Simulation summary

We ran r²SCAN on Sn2Cu4MgSc (P4/mmm, tetragonal) and found that its mean Bader basin volume (Sc) is 11.1 Å³, its mean Bader basin volume (Mg) is 5.7 Å³, its mean Bader basin volume (Cu) is 16.6 Å³ and its mean Bader basin volume (Sn) is 22.5 Å³.
We ran r²SCAN+rVV10 on HgGeSe (P3m1, trigonal) and found that its elastic constant (C11) is 54.2 GPa, its elastic constant (C12) is 16.2 GPa, its elastic constant (C13) is 16.9 GPa, its elastic constant (C33) is 20.9 GPa, its elastic constant (C44) is 2.2 GPa and its elastic constant (C14) is -3.4 GPa.
When In2Nb2Ti (R-3m, rhombohedral) is calculated with r²SCAN, the mean spins with what they induce (Ti) is 0.52 μB.
We ran r²SCAN+rVV10 on Cr5RbTe8 (C2/m, monoclinic) and found that its nearest neighbours (Cr–Te) is 2.70 Å and its nearest neighbours (Rb–Te) is 3.77 Å.
When MnPdPt2 (I4/mmm) is calculated with r²SCAN, the permittivity at 633 nm (ε1) is -8.9 and the permittivity at 633 nm (ε2) is 33.
We ran r²SCAN on Al3Rh2NiHf3 (P-62m, hexagonal) and found that its wavelength (dip in reflectance) is 600 nm and its reflectance (dip in reflectance) is 50 %.
We ran r²SCAN+rVV10 on AmFrSe4 (P4/nbm, tetragonal) and found that its spin polarisation of current is 18 %.
We ran r²SCAN on Al2GaB28 (P1, triclinic) and found that its elastic constant (C45) is 5.1 GPa, its elastic constant (C46) is -10.4 GPa and its elastic constant (C56) is -17.2 GPa.